DFT results

TiN(111) with θ(O) = 1 at the next N sites and θ(H) = 1/3 on top of the O, tricarbonyl(trimethylenemethane)ruthenium adsorbed on a full inhibitor layer of 3-hexyne (bound by hexyne + H* → C6H11*; 3.1 per nm²), 1.62 nm² cell / r²SCAN+rVV10 (remark: not checked against measurements) / adsorption energy of the intact molecule, negative when bound -0.44 eV
bare W(110) slab, pentakis(dimethylamido)tantalum adsorbed on a full inhibitor layer of aniline (bound by aniline → C6H6N* + ½ H2; 2.7 per nm²), less one molecule per cell,, 1.48 nm² cell / transition-state theory on rev-vdW-DF2//r²SCAN+rVV10 (remark: not checked against measurements; with estimated vibrations) / Arrhenius parameter E_a of molecular desorption at 250 °C 0.83 eV / log10(k_des/s⁻¹) for molecular desorption at 150 °C 9.8 / log10(k_des/s⁻¹) for molecular desorption at 250 °C 11.7 / log10(k_des/s⁻¹) for molecular desorption at 350 °C 12.9
bare Cu(111) slab, bis(ethylcyclopentadienyl)ruthenium adsorbed on a full inhibitor layer of 1,2,4-triazole (bound by triazole → C2H2N3* + ½ H2; 5.4 per nm²), 1.48 nm² cell, gas at 10 Pa / transition-state theory on r²SCAN+rVV10 (remark: not checked against measurements; with estimated vibrations) / base-10 logarithm of the equilibrium fractional coverage of the intact adsorbate at 250 °C, without reactions -7.9
Cl/Si(100)-(2×1) at one Cl per dimer atom, (1-ethyl-1,4-cyclohexadiene)(ethylbenzene)ruthenium adsorbed, 1.18 nm² cell, gas at 10 Pa / transition-state theory on rev-vdW-DF2//r²SCAN+rVV10 (remark: not checked against measurements; an electron probably moves on adsorption; crowded by its periodic images) / base-10 logarithm of the equilibrium fractional coverage of the intact adsorbate at 250 °C, without reactions -8.4
a-HfO2 slab with 6.7 surface OH per nm², HfCl4 adsorbed on a full inhibitor layer of acetylacetone (enol) (bound by Hacac + OH* → C5H7O2* + H2O; 3.3 per nm²), 1.19 nm² cell / transition-state theory on rev-vdW-DF2//r²SCAN+rVV10 (remark: not checked against measurements; one patch of a glass that a learned potential made; the adsorbed precursor has a lower state, perhaps behind a barrier; with estimated vibrations) / log10(k_des/s⁻¹) for molecular desorption at 150 °C 12.7
a-Al2O3 slab with 7.2 surface OH per nm², reaction O-H* + RuO4 → O-RuO3(OH)*, 1.11 nm² cell, gas at 10 Pa / transition-state theory on optB88-vdW//r²SCAN+rVV10 (remark: r2SCAN+rVV10 missed its lab check on sticking probabilities; one patch of a glass that a learned potential made; the slab has a lower form) / lg(k_rev/s⁻¹), T = 250 °C 4.8
methylated amorphous SiO2 (a model of SiOCH), with 2.8 Si-CH3 and 1.4 OH per nm², carrying the product of O-H* + Mo(cht)(CO)3 → O-Mo(CO)3(cht·H)*, reaction Mo(CO)3(cht·H)* + H2 → Mo(CO)2(cht·H)(H2)* + CO, 1.45 nm² cell, gas at 10 Pa / transition-state theory on r²SCAN+rVV10 (remark: not checked against measurements; an unconfirmed saddle; one patch of a glass that a learned potential made; the ligand could probably leave far faster unaided; the precursor's own reaction is doubtful; the slab may have a lower form; with estimated vibrations) / log10 of the prefactor of the reaction from the adsorbed state in s⁻¹ at 250 °C 10.0 / log10 of the first-order rate constant for reaction of the adsorbed species, in s⁻¹, at 250 °C 0.1
0.25 ML O(hcp)/Ru(0001) in the (2×2) phase, inhibitor layer of butanethiol (bound by BuSH → C4H9S* + ½ H2), 1.76 nm² cell / RPBE//r²SCAN+rVV10 (remark: r2SCAN+rVV10 missed its lab check on layers' densities and losses) / differential adsorption reaction energy per molecule, 0 → 0.6 molecules/nm² (negative = exothermic) -0.53 eV
bare Mo(110), reaction C2H5O* → C2H4O + H* at a full inhibitor layer of ethanol (bound by EtOH → C2H5O* + ½ H2; 5.9 per nm²), 1.54 nm² cell / transition-state theory on optB88-vdW//r²SCAN+rVV10 (remark: r2SCAN+rVV10 missed its lab check on layers' densities and losses; the initial surface has a lower form; with estimated vibrations) / log10 of the forward rate coefficient in s⁻¹ at 250 °C 8.1